Simulation summary

Task: estimate the LAK on r²SCAN geometries result for an O atom (bonded to 1 In and 2 Ga; 2.90 Å from the defect) at an O vacancy (charge +2; the missing O was bonded to 3 Ga; nearest metals Ga at 1.6 Å, Ga at 2.3 Å, Ga at 3.0 Å, Ga at 3.2 Å and Ga at 3.3 Å) in a-InGaZnO (In:Ga:Zn = 1:4:1) (remark: such values missed their lab check; a learned potential made the glass; includes a lasting rearrangement of the glass).
Answer: ¹⁷O quadrupolar coupling constant C_Q 4.42 MHz

Q: What does r2SCAN give for an O atom (bonded to 2 Ga at 1.77 to 1.79 Å) in amorphous In-Ga oxide (In:Ga = 1:5) (defect-free, quenched sample 4) (remark: such values missed their lab check; a learned potential made the glass)?
A: The ¹⁷O quadrupolar coupling constant C_Q is 5.10 MHz and the quadrupole asymmetry parameter η is 0.65.

Q: What does r2SCAN give for an O atom (bonded to 4 In; to 4 In and 1 Ga without the defect; 3.59 Å from the defect) at interstitial H (charge +1; as a hydroxyl; nearest metals In at 2.5 Å, In at 2.5 Å, In at 2.6 Å, In at 2.9 Å and Ga at 3.0 Å) in amorphous InGaO_x (In/Ga = 2/1) (remark: such values missed their lab check; a learned potential made the glass; the sign means little, as η is near 1)?
A: The ¹⁷O quadrupolar coupling constant C_Q is 1.68 MHz and the quadrupole asymmetry parameter η is 0.92.

Task: estimate the r2SCAN result for an O atom (bonded to 3 Ga; 3.05 Å from the defect) at an O vacancy with one H 2.1 Å away (charge -1; as H on metal; the missing O was bonded to 3 Ga; the metals nearest to the vacant site are Ga at 1.4 Å, Ga at 1.6 Å, Ga at 2.2 Å, Ga at 3.2 Å and Ga at 3.6 Å) in amorphous-phase Ga2O3 (remark: such values missed their lab check; a learned potential made the glass; metals trap two of the electrons).
Answer: ¹⁷O quadrupolar coupling constant C_Q 5.63 MHz and quadrupole asymmetry parameter η 0.57

Task: estimate the LAK on r²SCAN geometries result for an O atom (bonded to 4 Ga; 3.43 Å from the defect) at interstitial H (charge +1; as a hydroxyl; nearest metals Ga at 2.3 Å, Ga at 2.8 Å, Ga at 2.9 Å, Zn at 2.9 Å and Ga at 3.1 Å) in amorphous GaZnO_x (Ga/Zn = 5/1) (remark: such values missed their lab check; a learned potential made the glass).
Answer: ¹⁷O quadrupolar coupling constant C_Q 3.61 MHz